Computed values

| Crystal | System | Functional | Remark | Strongest-binding-site segregation energy, relative to the most stable site in bulk Ir (negative if bound) [eV] |
|---|---|---|---|---|
| N at the Σ11 STGB (boundary plane (113), tilt axis [1-10]) in fcc Ir | GB solute coverage = 1.17 atoms nm⁻² | r²SCAN | this method missed its lab check | -0.50 |